DFT results

According to ωB97M-V/SMD//B3LYP-D4 with no outer waters, the uncharged aqueous species [Nb(C6H4O2)(C6H5O2)(OH)2(H2O)] (distorted octahedral, singlet, ligand bound by 3 phenolic O, protonated at phenolic O; ligand, in any protonation state: catecholate) has an intrinsic atomic orbital charge on Nb of 1.88 e, an intrinsic atomic orbital charge on the C6H4O2 ligand of -0.97 e, an intrinsic atomic orbital charge on the C6H5O2 ligand of -0.32 e, a mean intrinsic atomic orbital charge per hydroxide ligand of -0.35 e, an intrinsic atomic orbital charge on the water ligand of 0.10 e and an intrinsic atomic orbital charge on the most positive H of 0.430 e.